DFT results

Within GGA-PBEsol, LaCoP (I41md) is found to have an elastic stiffness coefficient c33 of 199.9 GPa, an elastic stiffness coefficient c44 of 46.01 GPa, a Poisson's ratio from the Hill-averaged bulk and shear moduli of 0.327, a vL (polycrystal) of 5.206 km s⁻¹, a S-wave velocity of the polycrystalline material of 2.641 km s⁻¹ and a Debye temperature from elastic constants of 335.3 K. Hf3S5Te (P3m1) was studied in rVV10, where its elastic stiffness coefficient c33 equals 42.43 GPa, its elastic stiffness coefficient c44 equals 9.77 GPa and its Poisson's ratio from the Hill-averaged bulk and shear moduli equals 0.242. KGaSi (P63/mmc) was studied in GGA-PBEsol, where its elastic stiffness coefficient c33 equals 46.19 GPa, its elastic stiffness coefficient c44 equals 13.43 GPa, its Poisson's ratio from the Hill-averaged bulk and shear moduli equals 0.206, its vL (polycrystal) equals 4.974 km s⁻¹, its S-wave velocity of the polycrystalline material equals 3.028 km s⁻¹ and its Debye temperature from elastic constants equals 333.7 K. ordered In0.25Ga0.75P0.25Sb0.75 (P3m1) was studied in GGA-PBEsol, where its elastic stiffness coefficient c33 equals 115.5 GPa, its elastic stiffness coefficient c44 equals 23.53 GPa, its Poisson's ratio from the Hill-averaged bulk and shear moduli equals 0.277, its calculated Vickers hardness (empirical relation) equals 4.158 GPa, its vL (polycrystal) equals 4.074 km s⁻¹ and its S-wave velocity of the polycrystalline material equals 2.263 km s⁻¹. Within GGA-PBEsol, CaY2Cu2Au (I4mm) is found to have an elastic stiffness coefficient c33 of 110.4 GPa, an elastic stiffness coefficient c44 of 30.79 GPa, a Poisson's ratio from the Hill-averaged bulk and shear moduli of 0.296, a vL (polycrystal) of 3.939 km s⁻¹, a S-wave velocity of the polycrystalline material of 2.119 km s⁻¹ and a Debye temperature from elastic constants of 253.9 K. ordered Hf0.5Zr0.5TaSi (I4mm) was studied in HSE06 hybrid DFT, where its elastic stiffness coefficient c33 equals 359.2 GPa, its elastic stiffness coefficient c44 equals 98.56 GPa and its Poisson's ratio from the Hill-averaged bulk and shear moduli equals 0.296. CsBiF4 (P4/mmm) was studied in GGA-PBEsol, where its elastic stiffness coefficient c33 equals 99.95 GPa, its elastic stiffness coefficient c44 equals 18.00 GPa, its Poisson's ratio from the Hill-averaged bulk and shear moduli equals 0.310, its vL (polycrystal) equals 3.856 km s⁻¹, its S-wave velocity of the polycrystalline material equals 2.023 km s⁻¹ and its Debye temperature from elastic constants equals 254.5 K. Zr4V2CN5 (P3m1) was studied in GGA-PBEsol, where its elastic stiffness coefficient c33 equals 563.8 GPa, its elastic stiffness coefficient c44 equals 98.60 GPa, its Poisson's ratio from the Hill-averaged bulk and shear moduli equals 0.282, its vL (polycrystal) equals 7.971 km s⁻¹, its S-wave velocity of the polycrystalline material equals 4.390 km s⁻¹ and its Debye temperature from elastic constants equals 659.2 K. Within GGA-PBEsol, CaCu4P2 (R-3m) is found to have an elastic stiffness coefficient c33 of 148.9 GPa, an elastic stiffness coefficient c44 of 36.16 GPa, a Poisson's ratio from the Hill-averaged bulk and shear moduli of 0.346, a vL (polycrystal) of 5.092 km s⁻¹, a S-wave velocity of the polycrystalline material of 2.468 km s⁻¹ and a Debye temperature from elastic constants of 339.9 K. K2ZrF6 (P-31m) was studied in HSE06 hybrid DFT, where its elastic stiffness coefficient c33 equals 40.63 GPa, its elastic stiffness coefficient c44 equals 19.46 GPa, its Poisson's ratio from the Hill-averaged bulk and shear moduli equals 0.303, its vL (polycrystal) equals 4.152 km s⁻¹, its S-wave velocity of the polycrystalline material equals 2.205 km s⁻¹ and its Debye temperature from elastic constants equals 277.0 K. Within GGA-PBEsol, Ti4TaCo3 (P4/mmm) is found to have an elastic stiffness coefficient c33 of 232.6 GPa, an elastic stiffness coefficient c44 of 68.56 GPa, a Poisson's ratio from the Hill-averaged bulk and shear moduli of 0.361, a vL (polycrystal) of 5.600 km s⁻¹, a S-wave velocity of the polycrystalline material of 2.614 km s⁻¹ and a Debye temperature from elastic constants of 366.1 K. TiMoN (P4/nmm) was studied in HISS, where its elastic stiffness coefficient c33 equals 557.2 GPa, its elastic stiffness coefficient c44 equals 139.6 GPa, its Poisson's ratio from the Hill-averaged bulk and shear moduli equals 0.261, its vL (polycrystal) equals 8.255 km s⁻¹, its S-wave velocity of the polycrystalline material equals 4.692 km s⁻¹ and its Debye temperature from elastic constants equals 688.4 K.